First-principles data

At the DFT-r2SCAN level, CuNiSe3 (C2/m) shows a plasma frequency of 2.93 eV, an rms band velocity at the Fermi level of 4.28 ×10⁵ m/s, an interconnect figure of merit ρλ of 25.8 ×10⁻¹⁶ Ω m², a plasma frequency along the direction where it is lowest of 1.96 eV, an ωp,max of 3.45 eV and a ρλ product along the best axis of 18.3 ×10⁻¹⁶ Ω m². At the r²SCAN+rVV10 level, Cs2HgGeTe4 (No. 121) shows an effective mass of conduction electrons within the a–b plane of 0.36 m_e and an electron effective mass along c of 0.39 m_e. At the DFT-r2SCAN level, Sr3Zn2In (Cmmm) shows a mean Sr Bader volume of 22.1 Å³, a mean Zn Bader volume of 37.4 Å³ and a mean In Bader volume of 43.9 Å³. According to DFT-r2SCAN, NbNiAu (P-6m2) has a reflectivity for light of wavelength 450 nm of 68 %, a reflectivity for light of wavelength 550 nm of 61 %, a reflectivity for light of wavelength 633 nm of 58 % and a reflectivity for light of wavelength 650 nm of 57 %.